{"compound": "Ca2LaInCu2Se6", "space_group": "#6", "method": "PBEsol", "formation enthalpy [eV per atom]": -1.18}
{"compound": "Fe2Rh3Pt2Ni", "space_group": "#25", "method": "r2SCAN", "formation enthalpy [eV per atom]": -0.09}
{"compound": "KFeF6", "space_group": "#148", "method": "MS1", "formation enthalpy [eV per atom]": -2.14}
{"compound": "LaTeSe2O", "space_group": "#129", "method": "r2SCAN+rVV10", "remark": "doubtful: it includes the strain energy of another functional's geometry", "formation enthalpy [eV per atom]": -1.78}